First-principles data

* Al0.5625Ga0.4375Sb/In0.1875Ga0.8125Sb on GaSb(001): HSE06 + SOC electron barrier from the first layer into the second -0.493 eV, hole barrier from the first layer into the second -0.314 eV, computed first layer's gap 1.232 eV, computed second layer's gap 0.425 eV
* Al3Sc(111)/SrHfO3(001) (orthorhombic perovskite structure): r2SCAN+rVV10 (remark: this method failed a lab check: a work of adhesion's change between two substrates) work of separation 1.33 J/m², work of adhesion (at most twice the metal's surface energy) 1.33 J/m², contact angle 97 degrees
* La0.5Si0.5O1.5N0.17 in contact with single-layer MoTe2: r2SCAN with hybrid band edges (remark: a learned potential made the glass; this method failed its lab check) electron barrier 2.622 eV, hole barrier 1.726 eV
* PtSi/Si(110) stack, with B segregated at the interface: DFT-r2SCAN interface energy 0.93 J/m²
* Nb4N5/Ga2AsSb(001) stack: DFT-r2SCAN interface energy 1.48 J/m²
* Zn0.5625Mg0.4375S0.8125Se0.1875/MgS heterostructure, (001) orientation, at the in-plane lattice constant of ZnSe: HSE06 + SOC electron barrier from the first layer into the second 0.331 eV, hole barrier from the first layer into the second 0.826 eV, computed first layer's gap 3.381 eV, computed second layer's gap 4.539 eV
* SrSn0.75Hf0.25O3/KTaO3 heterostructure, (001) orientation, at the in-plane lattice constant of SrZrO3: a dielectric-dependent hybrid + SOC hole barrier from the first layer into the second -0.615 eV, computed first layer's gap 5.079 eV, computed second layer's gap 3.526 eV
* InSe(0001) [P-6m2] with a monoclinic Pt6Si5(001) overlayer: r2SCAN+rVV10 with HSE06 band edges (remark: this method failed a lab check: a barrier's change between two metals on one substrate) electron barrier -0.07 eV, hole barrier 1.17 eV
* chalcopyrite MgGeP2(001)/cubic CdS(100) interface: DFT-HSE06 (remark: not checked against measurements) valence offset (film less substrate) 0.48 eV, conduction offset (film less substrate) 0.45 eV
* ScSe/GaN(10-10) stack: DFT-r2SCAN interface energy -0.26 J/m²
* orthorhombic Si2N2O(110)/cubic antiperovskite K3OI(110) interface: r2SCAN+rVV10 with HSE06 band edges valence offset (film less substrate) -2.35 eV, conduction offset (film less substrate) 1.94 eV
* film of tetragonal Hf5Te4(100) on anosovite-type Ta3N5(001): r2SCAN+rVV10 shortest distance across 2.10 Å, interface dipole -0.11 eV
* trigonal CaSb2O6(10-12)/orthorhombic Rb2S3(010) interface: r2SCAN+rVV10 with HSE06 band edges valence offset (film less substrate) -3.43 eV, conduction offset (film less substrate) -1.02 eV
* film of orthorhombic GeSe(001) on tetragonal Si3Ge(112) [diamond structure (110)]: r2SCAN+rVV10 work of separation 1.26 J/m², shortest distance across 2.34 Å, interface dipole -0.61 eV
* Pm-3n V3Sn(100) on P63mc AlN(10-10): r2SCAN+rVV10 shortest distance across 1.98 Å, interface dipole 1.18 eV
* Co2Si/4H-SiC(000-1) stack: DFT-r2SCAN interface energy 2.00 J/m²
* Pm-3m LaPd3(110) on I4/mmm Bi2O2Se(103): r2SCAN+rVV10 shortest distance across 2.29 Å, interface dipole -0.30 eV
* La(111)/BaF2(111) (fluorite structure): r2SCAN+rVV10 with HSE06 band edges electron barrier 1.76 eV
* film of MgCu2-type ZrW2(100) on trigonal CaSb2O6(10-12): r2SCAN+rVV10 shortest distance across 1.98 Å, interface dipole -0.21 eV
* W(110)/ZrO2(−111) (baddeleyite structure): r2SCAN+rVV10 with HSE06 band edges electron barrier 1.49 eV
* Ga0.875Al0.125As/Sn0.0625Ge0.9375 heterostructure, (110) orientation, at the in-plane lattice constant of Ga0.875Al0.125As: HSE06 + SOC hole barrier from the first layer into the second -0.816 eV, computed first layer's gap 1.436 eV, computed second layer's gap 0.487 eV
* CuZn(110)/Al-terminated Ti2AlN(0001) (211 MAX structure): r2SCAN+rVV10 work of separation 2.69 J/m², work of adhesion (at most twice the metal's surface energy) 2.69 J/m², contact angle 48 degrees, spacing 2.08 Å
* single-layer Bi2Te3/HfTe2 interface: r2SCAN+rVV10 unrelaxed work of separation 0.246 J/m², spacing 3.60 Å, work function of the contact 4.793 eV, change of vacuum level on adding the sheet -0.031 eV
* Cmcm YGe(010) on Pm-3m BaZrO3(110): r2SCAN+rVV10 with HSE06 band edges (remark: this method failed a lab check: a barrier's change between two metals on one substrate) electron barrier 0.62 eV, hole barrier 4.06 eV
* crystalline HfC on amorphous Al2O3 with 2 O/nm² between them: DFT-r2SCAN (remark: a learned potential made the glass; this method failed its lab check) effective work function 5.694 eV
* La(001)/BN(0001) (layered boron nitride structure): r2SCAN+rVV10 spacing 3.34 Å
* W/CdS(10-10) stack: r2SCAN with HSE06 band edges (remark: this method failed a lab check: a barrier's change between two contacts on one III–V crystal; this method failed a lab check: a barrier's change between two nitrides or other such compounds on Si or Ge) electron barrier -0.16 eV, hole barrier 2.33 eV
* film of hexagonal Ru(0001) on trigonal CaMg2N2(0001): r2SCAN+rVV10 (remark: this method failed a lab check: work of separation) work of separation 1.45 J/m²
* interfacial aluminum impurity on silicon lattice sites, NiSi(100) on Si(111), 1.3×10¹⁴ cm⁻²: DFT-r2SCAN (remark: an idealized interface; this method failed its lab check) shift of the electron barrier (doped less clean) 0.04 eV
* hexagonal CaAgP(10-10)/orthorhombic SrZnO2(101) interface: r2SCAN+rVV10 with HSE06 band edges valence offset (film less substrate) 2.78 eV, conduction offset (film less substrate) -0.93 eV
* amorphous SiO2/largely crystalline HfO2 with a layer of B oxide at 10.9×10¹⁴ cations/cm²: r2SCAN with HSE06's opening (remark: a learned potential made the glass; this method failed its lab check) computed slab gap 4.918 eV
* Fm-3m NiSi2(110) on Fd-3m La2Zr2O7(110): r2SCAN+rVV10 (remark: this method failed a lab check: work of separation) work of separation 0.94 J/m²